Simulation summary

| Compound | Space group | Case | Theory | Remark | Result |
|---|---|---|---|---|---|
| rhombohedral CuPd6Ba2P | R-3m, no. 166 | (11-20) facet, 10.2-Å-thick slab | DFT-LDA | - | density of states within about 0.2 eV of the Fermi level 0.445 states/eV per atom |
| CaPt3Si | I4mm | - | DFT (PBEsol) | - | density of states within about 0.2 eV of the Fermi level 0.274 states/eV per atom; shear modulus (Hill average) 59.74 GPa; Young's modulus (Hill average) 159.3 GPa; elastic constant C11 210.7 GPa; elastic constant C12 123.6 GPa; elastic constant C13 124.7 GPa |
| tetragonal Au2MgCa | P4/mmm, no. 123 | (110) facet, 4.8-Å-thick slab | DFT (PBEsol) | doubtful | density of states within about 0.2 eV of the Fermi level 0.669 states/eV per atom |
| Zr6PdTe2 | P-62m | (10-10) surface, 20.0 Å film | HSE06 hybrid DFT | - | density of states within about 0.2 eV of the Fermi level 0.653 states/eV per atom |
| rhombohedral Ni2Ru5 | R-3m, no. 166 | (11-20) facet, 4.0-Å-thick slab | HSE03 | - | density of states within about 0.2 eV of the Fermi level 0.997 states/eV per atom |
| cubic InLaMgSr | F-43m, no. 216 | (110) facet, 14.0-Å-thick slab | HSE03 | - | density of states within about 0.2 eV of the Fermi level 0.560 states/eV per atom |
| orthorhombic PtTa | Cmcm, no. 63 | (110) facet, 10.8-Å-thick slab | r2SCAN meta-GGA | - | density of states within about 0.2 eV of the Fermi level 0.858 states/eV per atom |
| tetragonal CeTeCl | P4/nmm, no. 129 | (001) facet, 8.1-Å-thick slab | r2SCAN meta-GGA | - | density of states within about 0.2 eV of the Fermi level 1.800 states/eV per atom; spin polarisation near the Fermi level 100 %; largest spin moment on one atom 1.036 μB |
| monoclinic AlZnCu4 | C2/m, no. 12 | (010) facet, 3.5-Å-thick slab | r2SCAN+D3(BJ) | doubtful | density of states within about 0.2 eV of the Fermi level 0.498 states/eV per atom |
| tetragonal AlRhRuNb | P4mm, no. 99 | (110) facet, 8.5-Å-thick slab | vdW-DF3-opt2 | - | density of states within about 0.2 eV of the Fermi level 0.597 states/eV per atom |
| monoclinic Sn3Pd4Mg2 | C2/m, no. 12 | - | SCAN+rVV10 | - | density of states within about 0.2 eV of the Fermi level 0.344 states/eV per atom |
| orthorhombic Al2CoHf | Cmcm, no. 63 | (001) facet, 6.6-Å-thick slab | r2SCAN meta-GGA | - | density of states within about 0.2 eV of the Fermi level 0.648 states/eV per atom |
| CuInSn | - | (101) film, about 11 Å thick ({111} on the underlying cubic axes), with Au for the outermost In | DFT (PBEsol) | - | density of states within about 0.2 eV of the Fermi level 0.468 states/eV per atom |
| TiV2Cr | P4/mmm | (110) surface, 6.2 Å film | DFT (PBEsol) | - | density of states within about 0.2 eV of the Fermi level 1.370 states/eV per atom |
| NiCuZnAl | P4mm | - | r2SCAN meta-GGA | - | density of states within about 0.2 eV of the Fermi level 0.329 states/eV per atom; mean Fermi velocity 8.291 10⁵ m/s |
| RhFe2Ti | - | slab cut parallel to the (110) plane, approx. thickness 8 Å, Os instead of the outermost Fe | DFT (PBEsol) | - | density of states within about 0.2 eV of the Fermi level 0.956 states/eV per atom; spin polarisation near the Fermi level -7.85 %; largest spin moment on one atom 2.670 μB |